Q: What does r²SCAN+rVV10 give for Ga (001) grown on CaF2 (111) (remark: this method failed a lab check: work of separation)?
A: The work of separation is 0.314 J/m².

Task: estimate the r²SCAN+rVV10 with HSE06 band edges result for ZrOS (110) on top of ScAuSn (110).
Answer: valence offset (film less substrate) -2.89 eV and conduction offset (film less substrate) 0.434 eV

Q: What does HSE06+SOC give for CdS0.0625Te0.9375/CdSe0.4375Te0.5625 on CdTe(001)?
A: The electron barrier from the first layer into the second is -0.238 eV, the hole barrier from the first layer into the second is 0.125 eV, the calculated first layer's gap is 1.17 eV and the calculated second layer's gap is 1.06 eV.

Task: estimate the r²SCAN+rVV10 with HSE06 band edges result for an Al (100) contact to CaHBr (001) (remark: this method failed a lab check: a barrier's change between two metals on one substrate).
Answer: electron barrier 1.97 eV and hole barrier 3.18 eV